Calculated properties

Compound & Space group & System & Method & Calculated E_gap [eV] \\
\hline
RuPt3 & - & (110) film, thickness ≈ 10 Å, indexed as {100} in the underlying cubic cell & PBEsol & 0.00 \\
Pd3Au3Ga2 (10-10) & P-62m & slab thickness = 6.1 Å & HSE06 & 0.00 \\